Calculated properties

With PET-MAD corrected by r2SCAN, by classical dynamics, we obtain for La4Ra3O9 in R3 (element: O, temperature: 1200, vacancies: 2) (remark: an upper limit) a log10 of O's tracer diffusion coefficient (or its upper limit) at 1200 K with 2% of its sites empty, in dynamics under a potential corrected by DFT of -6.18 cm²/s and a log ionic conductivity of O (or its upper limit) at 1200 K with 2% of its sites empty of -0.83 log₁₀ of S/cm. Calculations on NbCoSr4O8 in Cmmm with PET-MAD corrected by r2SCAN+U, by classical dynamics (remark: an upper limit) yield a log10 of O's tracer diffusion coefficient (or its upper limit) at 1200 K with 2% of its sites empty, in dynamics under a potential corrected by DFT of -8.43 cm²/s and a log ionic conductivity of O (or its upper limit) at 1200 K with 2% of its sites empty of -3.04 log₁₀ of S/cm.